First-principles data

Formula & Case & Method & Remark & Energy of the initial state relative to the neutral dangling bond alone and HCl in the gas [eV] & Energy of the transition state relative to the neutral dangling bond alone and HCl in the gas [eV] & Energy of the final state relative to the neutral dangling bond alone and HCl in the gas [eV] & Reaction energy from separated reactants to separated products [eV] \\
\hline
undercoordinated C atom substituting for Si in the topmost layer and bonded only to three C near the boundary between SiO2 and the polar faces of 4H-SiC (model 4) & 0.9 Å into the 4H-SiC from interface 1, the Si face, (0001), of 4H-SiC against SiO2, total charge 0, reaction: C• + HCl → C-Cl + H & r2SCAN & one path at one site in one model; not checked against measurements & 0.74 & 2.11 & 2.04 & 2.04 \\